First-principles data

We ran r2SCAN on gold on the zirconium site in ZrSi2 in Cmcm (remark: not checked against measurements) and found that its dissolution energy of Au with elemental bulk Au and Zr as reference states is 4.07 eV. When one H2O molecule in amorphous MgAl2O4 (at one cell's lowest site, centred 2.03 Å from the nearest atom of the undisturbed glass, closest contact H to O 1.47 Å) is calculated with r2SCAN on r2SCAN+rVV10 geometries (remark: not checked against measurements; a learned potential made the glass; bonds of the glass change; for the intact gas, which may also react with the glass), the gas insertion energy E_ins (w.r.t. the free gas, negative for binding) is -0.39 eV. When the carbon interstitial in Os in P63/mmc (preferred site, C with 6 Os nearest neighbors, CH4 as C source and H2 as by-product) is calculated with r2SCAN+rVV10 on rescaled r2SCAN geometries (remark: the same calculation in r2SCAN missed its lab check on heats of solution), the energy of solution ΔE_sol (ZPE not included) is 4.44 eV and the solution energy including r2SCAN zero-point energy is 3.89 eV. When tin on the carbon site in TaC in Fm-3m is calculated with RPBE on r2SCAN geometries (remark: not checked against measurements), the heat of solution of tin (references: bulk Sn, diamond-phase carbon) is 8.47 eV. We ran optB86b-vdW on r2SCAN geometries on the vanadium interstitial in Ti2AlC in P63/mmc (remark: not checked against measurements) and found that its heat of solution of V from bulk vanadium is 2.19 eV. We ran r2SCAN on Zr on Si's site in NbSi2 in P6222 (remark: not checked against measurements) and found that its dissolution energy of Zr with elemental bulk Zr and Si as reference states is 1.86 eV. When bismuth on the tungsten site in W2C in P-31m is calculated with PBEsol on r2SCAN geometries (remark: not checked against measurements), the dissolution energy of Bi with elemental bulk Bi and W as reference states is 5.55 eV. When interstitial N in PtAl2 in Fm-3m (most stable site, N taken from N2 gas) is calculated with RPBE on rescaled r2SCAN geometries (remark: not checked against measurements; the lowest interstitial has a host atom off its site, which may take a high barrier to reach; in the undisturbed crystal it would dissolve less, bind to vacancies much more strongly and perhaps move faster), the energy of solution ΔE_sol (ZPE not included) is 0.90 eV and the solution energy including r2SCAN zero-point energy is 0.91 eV. We ran PBEsol on r2SCAN geometries on an extra Zr atom in hydrogenated amorphous silicon carbonitride (SiCN:H) with 39% H (charge +1, Fermi level at mid-gap, mean over cells' lowest sites) (remark: not checked against measurements; the glass is a bond-switching model; this method may prefer other sites) and found that its insertion energy relative to bulk Zr is 0.94 eV and its insertion energy relative to an isolated Zr atom is -5.85 eV. We ran RPBE on r2SCAN geometries on cobalt on the ruthenium site in RuSi in Pm-3m (Δμi ≤ 0 and vacancy E_f ≥ 0 as the only bounds on the rich limits, no limits from other compounds) (remark: not checked against measurements; a structure wasn't relaxed in its final electronic state) and found that its Co impurity formation energy in the Ru-rich limit, referenced to bulk Co is 0.16 eV and its Co impurity formation energy in the Si-rich limit, referenced to bulk Co is -0.31 eV. When an extra Mn atom in hydrogenated amorphous silicon carbonitride (SiCN:H) with 39% H (charge 0, mean over cells' lowest sites) is calculated with PBEsol on r2SCAN geometries (remark: not checked against measurements; the glass is a bond-switching model; the glass settled further in some cells), the insertion energy relative to bulk Mn is 2.09 eV and the insertion energy relative to an isolated Mn atom is -2.46 eV. We ran r2SCAN+rVV10 on r2SCAN geometries on interstitially incorporated Mo in amorphous Ge2As3Se5 (q = 0, ensemble mean over amorphous models, lowest-energy site in each) (remark: not checked against measurements; a learned potential made the glass; the guest binds to a flaw of the glass in some cells) and found that its insertion energy relative to bulk Mo is 0.14 eV and its insertion energy relative to an isolated Mo atom is -5.85 eV. We ran PBEsol on r2SCAN geometries on an extra Ir atom in amorphous Zn2SiO4 (charge -1, Fermi level at mid-gap, mean over cells' lowest sites) (remark: not checked against measurements; a learned potential made the glass) and found that its insertion energy relative to bulk Ir is 4.24 eV and its insertion energy relative to an isolated Ir atom is -4.14 eV. When the lanthanum interstitial in Ta4N5 in I4/m is calculated with PBEsol on r2SCAN geometries (remark: not checked against measurements; it pushes an atom of Ta off its site), the heat of solution of La from bulk lanthanum is 2.52 eV. When the phosphorus interstitial in Mo3Al in Pm-3n (most favorable site, P coordination: 3 Mo + 2 Al, host Mo off-lattice, referenced to PH3 with H2 as product) is calculated with RPBE on rescaled r2SCAN geometries (remark: not checked against measurements), the energy of solution ΔE_sol (ZPE not included) is 4.17 eV and the solution energy including r2SCAN zero-point energy is 4.02 eV. When Pt on N's site in TaN in P-62m (rich limits set by the pure elements or spontaneous vacancies, ignoring other compounds) is calculated with r2SCAN (remark: not checked against measurements; may not be converged with the cell's size), the Pt impurity formation energy in the Ta-rich limit, referenced to bulk Pt is 5.25 eV and the Pt impurity formation energy in the N-rich limit, referenced to bulk Pt is 7.94 eV.